Calculated properties

With MACE-MPA-0 (machine-learned potential), we obtain for In6PAs5 [Cm] (-4.5% biaxial strain in the (100) plane) an atomic volume of 28 Å³ per atom.
Calculations on ordered Hf0.5Ti0.5S2 [P-4m2] with GGA-PBEsol yield an atomic volume of 19 Å³ per atom.
With GGA-PBEsol, we obtain for IrCuF8 [Imm2] (-0.75% uniaxial strain along [100]) a largest on-site spin moment of 1.228 μ_B, a strain-induced change in total energy of 0.369 meV/atom and a σ (uniaxial, tension positive) of -0.790 GPa.
Calculations on delafossite AgTaN2 [R-3m] (+0.5% biaxial strain in the (11-20) plane) with r²SCAN yield a theoretical VBM–CBM gap of 1.1 eV.
With r²SCAN, we obtain for HfSi6C7 [R3m] (remark: doubtful: it includes the strain energy of another functional's geometry) a formation energy of -0.3 eV per atom.
With PBE+D3(BJ), we obtain for CdCl2 [R-3m] ([11-20] axis strained uniaxially by +2%) a static relative permittivity of 7.
Calculations on RbSr3AsSe2 [P4/mmm] (under biaxial strain of -3% in the (001) plane) with r²SCAN yield a lattice constant a of 6.304 Å, a length of lattice vector c of 6.189 Å, a calculated density of 3.923 g/cc, a mean NN distance of 3.103 Å, a shortest As–neighbor distance in the first coordination shell of 3.095 Å and a d_max from As to its first coordination shell of 3.152 Å.
With PET-OMat-S (machine-learned potential), we obtain for Ta3WMo3 [R3m] ((0001) biaxial strain, ε∥ = -2.25%, ε⊥ = 0) a strain-induced change in total energy of 29.19 meV/atom and an average in-plane stress (σxx + σyy)/2 (tensile > 0) of -13.13 GPa.
Calculations on orthorhombic MgSiN2 [Pna2_1] ([010] axis strained uniaxially by +2.4%) with PBE+D3(BJ) yield an atomic volume of 11 Å³ per atom.
With WC, we obtain for ordered Hg0.5Zn0.5S [P6_3mc] an electron effective mass m* of 0.07 m_0.
Calculations on Heusler LiAg2In [Fm-3m] (uniaxially strained by +2% along [111], zero transverse strain) with GGA-PBE yield a mean density of states in a window of roughly ±0.2 eV centred on EF of 0.292 states/eV per atom, a ⟨vF⟩ of 11.96 10⁵ m/s, a strain-induced change in total energy of 2.430 meV/atom and a σ (uniaxial, tension positive) of 2.125 GPa.
Calculations on CdGeNP [P3m1] with GGA-PBE yield a calculated density of 5.087 g/cc, a mean NN distance of 2.075 Å, a lattice constant a of 3.716 Å, a length of lattice vector c of 6.280 Å and an average distance from the P site to its 4 nearest neighbors of 2.460 Å.
Calculations on W7Ta [C2/m] with GGA-PBE yield a mean density of states in a window of roughly ±0.2 eV centred on EF of 0.393 states/eV per atom.
Calculations on MgZnHgTe3 [Imm2] (+2% biaxial strain in the (001) plane) with SevenNet-l3i5+D3(BJ) (machine-learned potential) yield a strain-induced change in total energy of 2.698 meV/atom and an average in-plane stress (σxx + σyy)/2 (tensile > 0) of 0.661 GPa.
With TPSS, we obtain for zinc-blende CdS [F-43m] (under biaxial strain of +1.5% in the (111) plane) a hole eff. mass (directional harmonic avg.) of 0.341 m_0, a strain-induced change in total energy of 3.347 meV/atom and an average in-plane stress (σxx + σyy)/2 (tensile > 0) of 1.364 GPa. Experimentally, unstrained CdS (P63mc) has a hole mass of 0.8 m_e (300 K).
With PET-OMat-S (machine-learned potential), we obtain for TaVMoO8 [Cm] an atomic volume of 14 Å³ per atom.
Calculations on Hf3N2 [R3m] (-0.8% biaxial strain in the (10-10) plane) with GGA-PBEsol yield a mean density of states in a window of roughly ±0.2 eV centred on EF of 0.577 states/eV per atom, a strain-induced change in total energy of 2.305 meV/atom and an average in-plane stress (σxx + σyy)/2 (tensile > 0) of -3.556 GPa.
With GGA-PBEsol, we obtain for WMoSeTe2S [P3m1] (under biaxial strain of +0.5% in the (0001) plane) (remark: doubtful) an electron effective mass m* of 0.89 m_0.
Calculations on WNbCN [R3m] with LDA yield a mean density of states in a window of roughly ±0.2 eV centred on EF of 0.367 states/eV per atom and a ⟨vF⟩ of 6.042 10⁵ m/s.
With r²SCAN, we obtain for Nb4CN3 [C2/m] (chemically ordered, P-3m1) a mean density of states in a window of roughly ±0.4 eV centred on EF of 0.289 states/eV per atom.
Calculations on NiAs-type MoN [P63/mmc] (-2.4% biaxial strain in the (10-10) plane) with optB88-vdW yield a mean density of states in a window of roughly ±0.2 eV centred on EF of 0.455 states/eV per atom and a ⟨vF⟩ of 7.060 10⁵ m/s.
Calculations on CoRh4Al5 [P4/m] with GGA-PBEsol yield an atomic volume of 13 Å³ per atom.
Calculations on wurtzite AlN (external pressure of 3 GPa) with GGA-PBE yield a volume strain εV of -1.498 %.
Calculations on Hf2ZrSiO8 [Amm2] with GGA-PBEsol yield a theoretical VBM–CBM gap of 3.5 eV.